DFT results

At the HSE06 hybrid DFT level, Tl2C2O5 (C2, #5) shows a calculated direct gap E_g^dir of 4.72 eV.